Task: estimate the rev-vdW-DF2 result for As$_3$Se$_4$ in R-3m, no. 166 (remark: doubtful: it includes the strain energy of another functional's geometry).
Answer: ΔE$_f$ 0.0 eV atom⁻¹

Task: estimate the r2SCAN+SOC result for the (11-20) facet of Sr$_2$CN$_2$F$_2$ in P-3m1, no. 164 (10.0 Å film).
Answer: ionization potential (IP) 4.1 eV

Q: What does PET-OMat-S (machine-learned potential) give for Zr4Ti2BSb2 in Amm2?
A: The bulk modulus B$_0$ is 117 GPa.

Task: estimate the GGA-PBEsol result for Co$_2$TaTi in P4/mmm, no. 123.
Answer: cell volume per atom 13 Å3/atom

Q: What does HSE06 give for Bi substituting for Al in rhombohedral LaAlO3 in R-3c (1 in 8) (remark: doubtful: it includes the strain energy of another functional's geometry)?
A: The ΔE$_{sub}$ is 9.3 eV.

Task: estimate the LDA result for a cadmium dopant on an indium site (CdIn) (site 1 of 3) in GaIn$_3$P$_2$Sb$_2$ in Pm, no. 6 (1 in 12).
Answer: near-Fermi-level density of states (DOS, window half-width ≈ 0.4 eV) 0.146 states/eV per atom

Task: estimate the GGA-PBEsol result for a neutral Cu-on-Al antisite in CuAlGe in F-43m (24-atom cell, from the pure elements).
Answer: ΔE$_f$ 0.5 eV

Task: estimate the HSE06 result for RhZnLaGe$_2$ in I-4m2, no. 119.
Answer: near-Fermi-level density of states (DOS, window half-width ≈ 0.2 eV) 0.375 states/eV per atom

Q: What does GGA-PBEsol give for the (010) facet of CuTi$_4$Si$_4$ in C2/m, no. 12 (7.2 Å film)?
A: The near-Fermi-level density of states (DOS, window half-width ≈ 0.2 eV) is 0.972 states/eV per atom.

Task: estimate the HSE06 result for the (110) facet of ZnRu$_2$W in Fm-3m, no. 225 (4.3 Å film) (remark: doubtful: it includes the strain energy of another functional's geometry).
Answer: γ$_{surf}$ 2.7 J m-2

Task: estimate the r2SCAN+rVV10 result for the (10-11) facet of Ni$_7$W$_6$ in R-3m, no. 166 (8.0 Å film).
Answer: γ$_{surf}$ 3.6 J m-2

Task: estimate the r²SCAN result for CoHf$_3$Si$_3$ in C2/m, no. 12.
Answer: a-axis length 9.811 Å, lattice constant b 3.806 Å and c-axis length 12.65 Å

Task: estimate the r2SCAN+SOC result for AgPtY$_2$ in P4/mmm, no. 123.
Answer: ΔE$_f$ -0.8 eV atom⁻¹

Q: What does HSE06 give for the (100) facet of Pd$_7$Mn$_3$ in C2/m, no. 12 (13.6 Å film) (remark: not the ground state)?
A: The calculated band-gap energy is 0.0 eV.

Q: What does MACE-MPA-0 (machine-learned potential) give for Ni$_4$Pd$_5$CuLa$_2$ in Cmmm, no. 65?
A: The modulus of rigidity (Hill average) is 48.92 GPa, the Hill-averaged Young's modulus is 128.9 GPa, the largest normal-mode wavenumber at the simulation cell's Brillouin-zone center is 273.6 cm-1, the Poisson's ratio (Voigt–Reuss–Hill average) is 0.318, the v$_L$ (polycrystal) is 4.496 km/s and the transverse acoustic velocity v$_T$ in polycrystalline form is 2.325 km/s.

Q: What does optB86b-vdW give for a chlorine dopant on a sulfur site (ClS) (site 5 of 6) in SnMo$_2$S$_6$ in P3m1, no. 156 (1 in 24)?
A: The calculated HOMO-LUMO energy gap ΔE$_{HL}$ is 0.000 eV.